DFT results

formula & symmetry & system & theory & remark & result \\
\hline
ScSbTe$_{2}$I$_{2}$ & C2/m, no. 12 & (101) face & r2SCAN+D4 & perhaps lowered by a distortion & specific surface energy 0.12 J m-2 \\
Cd$_{2}$AuAlS$_{4}$ & I$\bar{4}$2m, no. 121 & - & r2SCAN, without spin-orbit coupling, over all directions & - & conduction-band effective mass 0.19 m_0 \\
Nd$_{4}$PdGa$_{6}$Al$_{6}$ & Im$\bar{3}$m, no. 229 & - & r2SCAN & - & modulus of rigidity 62 GPa; Young's modulus 148 GPa \\
PaNi3 & P63/mmc & - & r2SCAN & - & total magnetic moment per atom 0.00 μ_B/atom \\
Y$_{3}$GeS$_{2}$ & P3$_{1}$12, no. 151 & - & r2SCAN & - & volume 22.7 A^3/atom \\
Na$_{3}$Mg$_{3}$Sc$_{3}$TeSe$_{8}$ & Cm, no. 8 & gap: G0W0 & G0W0 from r2SCAN & may be a smaller cell's indirect gap & calculated E$_{g}$^dir (G0W0, no excitonic effects) 3.50 eV \\
Mn$_{2}$GeO$_{4}$ & Fd$\bar{3}$m, no. 227 & - & r2SCAN+U & - & total magnetic moment per atom 0.00 μ_B/atom \\
YCAt & C2/m, no. 12 & - & r2SCAN+D4 & - & total magnetic moment per atom 0.00 μ_B/atom \\